First-principles data

α-quartz SiO2 (P3221), F on O's site next to a vacancy of O, charge 0, C1 symmetry, local vibrational mode: the only one, mainly a stretch of Si-F, in a phonon gap | r2SCAN meta-GGA (remark: may lie within the host's longitudinal optical band) | fraction of the mode's kinetic energy localized on the defect's F atom 0.47 | squared amplitude of the normalized mass-weighted eigenvector on a Si atom 1.59 Å from the defect F 0.44 | angle between the c axis and the displacement of the defect F atom 42 deg
4H-silicon carbide, P$_{\mathrm{Si}}$–C$_{\mathrm{i}}$ complex, 4H polytype, charge +1, Cs symmetry, local vibrational mode: the 2nd highest of 4, mainly a stretch of C-P | r2SCAN meta-GGA (remark: the ground state's spin is unsure) | fraction of the mode's kinetic energy on one C atom 1.36 Å from the defect C atom 0.76 | fraction of the mode's kinetic energy localized on the defect's P atom 0.14 | fraction of the mode's kinetic energy on a nearby Si atom 0.06
baddeleyite-type hafnia, S$_{\mathrm{O}}$–H$_{\mathrm{i}}$ complex, charge +1, at a 3-fold site of O, C1 symmetry, local vibrational mode: the 2nd highest of 2, a bend or wag of H across its bond to O | r2SCAN meta-GGA | fraction of the mode's kinetic energy localized on the defect's H atom 0.86 | modal KE fraction (O neighbour, 0.97 Å from defect H) 0.08
alpha-gallium(III) nitride, Si$_{\mathrm{Ga}}$, charge +1, C3v symmetry, local vibrational mode: the 4th highest of 5, 2-fold degenerate, in a phonon gap | r2SCAN meta-GGA | fraction of the mode's kinetic energy on a nearby Ga atom (smaller contribution of 2 such atoms) 0.03